Simulation summary

According to HSE06, N on C's site with added H near the interface of SiO2 on 4H-SiC(11-20) (2.4 Å into the 4H-SiC from interface 1) (remark: one site in one model; this method missed its lab check) has an isotropic hyperfine constant a_iso for C-13 on the atom carrying the most spin, charge state +1 of 56.0 MHz.